Calculated properties

When Mo/Co(0001) (single Mo adatom, 0.25 ML S) is calculated with transition-state theory on RPBE (remark: not checked against measurements; the added element's arrangement is assumed; the prefactor is assumed, and may be tenfold off), the rate per path of hopping in the easiest direction (25 °C) is 3.3 s⁻¹ and the rate per path of hopping in the easiest direction (100 °C) is 1200 s⁻¹.